DFT results

Within r2SCAN+D3(BJ), Xe in Im$\bar{3}$m, cubic (P = 0.5 GPa) is found to have a calculated electronic band gap of 6.97 eV. In the lab, Xe (solid) at ambient pressure shows a band gap of 9.3 eV (direct).

Within r²SCAN, MgFe2O3 in C2/m is found to have a calculated electronic band gap of 0.00 eV.

Ru2BC3 in Fmm2 was studied in HSE06, where its calculated electronic band gap equals 0.00 eV.

Within vdW-DF3-opt1, K$_{2}$PdS$_{2}$ in Cmc2$_{1}$, orthorhombic is found to have a calculated electronic band gap of 1.13 eV.

Pd$_{8}$TeS in P$\bar{4}$, tetragonal (under +4.5% shear between [110] and [001]) was studied in HSE06, where its calculated electronic band gap equals 0.00 eV.

Within HISS+SOC, C8H8O2Te2 in P-1 (at 1.5 GPa) is found to have a calculated electronic band gap of 0.00 eV.

Ti5ZnPb2 in I4/mmm was studied in BEEF-vdW, where its calculated electronic band gap equals 0.00 eV.

Within HSE06, Ag$_{2}$SnSe$_{3}$ in Cmc2$_{1}$, orthorhombic (-1.5% (001) biaxial strain) is found to have a calculated electronic band gap of 0.69 eV. Measurements on unstrained Ag2SnSe3 (phase not stated) find a band gap of 0.81 eV (293 K, photoelectric measurements).

Sc$_{2}$NO in R$\bar{3}$m, rhombohedral was studied in LDA, where its calculated electronic band gap equals 0.00 eV.

Ga4BAs2Sb3 in Imm2 was studied in PBEsol (remark: doubtful: the gap is so narrow that the bands may be crossed or inverted), where its calculated electronic band gap equals 0.11 eV.

Cs4Ca2Cl4IBr3 in Amm2 was studied in LDA, where its calculated electronic band gap equals 4.11 eV.

Ba2MnWO6 in I4/mmm was studied in HSE06 (remark: not the ground state), where its calculated electronic band gap equals 2.05 eV.

MgHg$_{3}$Se$_{3}$Te in P3m1, trigonal (+3% (11$\bar{2}$0) biaxial strain) was studied in LAK, where its calculated electronic band gap equals 0.00 eV.

Zr2InTe4 in P2/m was studied in HISS, where its calculated electronic band gap equals 0.00 eV.

PbMg$_{5}$Se$_{4}$Te$_{2}$ in P3m1, trigonal was studied in B3LYP, where its calculated electronic band gap equals 2.38 eV.

Within PBEsol, Hf$_{5}$Bi$_{2}$N$_{3}$ in R$\bar{3}$m, rhombohedral (with the lattice vectors of Hf$_{5}$In$_{2}$N$_{3}$) is found to have a calculated electronic band gap of 0.00 eV.

Within PBEsol, Cd$_{2}$NiO$_{3}$ in P$\bar{3}$m1, trigonal is found to have a calculated electronic band gap of 0.00 eV.

LiFeI$_{4}$ in P2/m, monoclinic (spin-unpolarized) was studied in rev-vdW-DF2, where its calculated electronic band gap equals 0.00 eV.

Ge$_{7}$S$_{5}$Se$_{2}$ in C2/m, monoclinic was studied in r²SCAN, where its calculated electronic band gap equals 0.00 eV.

Within TASK, Hg$_{4}$STe$_{3}$ in P$\bar{4}$3m, cubic is found to have a calculated electronic band gap of 0.00 eV.

V$_{3}$WCo$_{4}$Ge$_{4}$ in Pm, monoclinic was studied in r²SCAN, where its calculated electronic band gap equals 0.00 eV.

Within r²SCAN, BaVCl$_{6}$ in R$\bar{3}$, rhombohedral (uud spin arrangement) is found to have a calculated electronic band gap of 0.52 eV.

Within HSE06, Zr$_{2}$VAl$_{3}$ in R$\bar{3}$m, rhombohedral (antiferromagnetic order between adjacent (10$\bar{1}$1) planes) is found to have a calculated electronic band gap of 0.00 eV.

Within r2SCAN-L, C$_{2}$H$_{12}$F$_{6}$N$_{6}$Ti in C2/m, monoclinic (+1.2% (001) biaxial strain) is found to have a calculated electronic band gap of 3.10 eV.